First-principles data

Task: estimate the PBEsol result for P on the O site (site 1 of 2) in O4SiSn [#20] (1 in 16).
Answer: net spin magnetisation per cell 1 μ_B and largest atomic spin magnetic moment 0.377 μ_B

Q: What does rSCAN give for a neutral N-site vacancy in Ge3N4 [#220] (28-atom cell)?
A: The net spin magnetisation per cell is 1 μ_B and the largest atomic spin magnetic moment is 0.084 μ_B.

Task: estimate the rSCAN result for a neutral Si-site vacancy (site 2 of 2) in GeO8Si3 [#65] (24-atom cell).
Answer: net spin magnetisation per cell 3.969 μ_B and largest atomic spin magnetic moment 0.415 μ_B

Q: What does PBE give for a neutral Ga-site vacancy (site 2 of 2) in AlGaN2 [#156] (32-atom cell) (remark: doubtful: the moment doesn't fit the electron count, so bands are partly filled on this k-mesh)?
A: The net spin magnetisation per cell is 2.639 μ_B and the largest atomic spin magnetic moment is 0.238 μ_B.